Calculated properties

Q: What does PBEsol ΔSCF on r2SCAN+rVV10 geometries give for a surface Rh atom (bonded to 9 Rh, and to Cl of the adsorbate; level with the adsorbate-free surface's top heavy atom; one of 4 alike) beside intact adsorbed WOCl4 on bare Rh(111) (coverage 1.01 per nm²) (remark: its lab check passed, but had no case like this; partly dissociated, with a bond stretched by over 18%; at best metastable, as a reacted form is lower)?
A: The Rh 3d5/2 binding energy (referenced to the Fermi level, calibrated to one measured line) is 306.85 eV and the XPS chemical shift of Rh 3d5/2 from the substrate component is -0.36 eV.